Q: What does r2SCAN-D4//ωB97X-D3(BJ) give for the gas-phase dissociative electron attachment e⁻ + SiMe(OMe)2 → Si(OMe)2 + CH3⁻ (remark: not checked against measurements)?
A: The thermochemical threshold at 0 K is 1.92 eV.

Q: What does ωB97M-V//ωB97X-D3(BJ) give for the ZrCl₃ + I⁻ channel of DEA to gaseous ZrCl₃I (remark: not checked against measurements)?
A: The thermochemical threshold at 0 K is 0.32 eV.

Q: What does B2GP-PLYP-D3(BJ)//ωB97X-D3(BJ) give for the gas-phase dissociative ionization e⁻ + BH2(OMe) → BH2 + OCH3⁺ (rearranged) + 2 e⁻ (remark: not checked against measurements)?
A: The thermochemical threshold at 0 K is 13.13 eV.

Q: What does B2GP-PLYP-D3(BJ)//ωB97X-D3(BJ) give for the gas-phase electron-impact dissociative ionization Ir(C₂H₄) + e⁻ → Ir⁺ + C₂H₄ + 2e⁻ (remark: not checked against measurements; a ground state's spin is unsure)?
A: The thermochemical threshold at 0 K is 10.97 eV.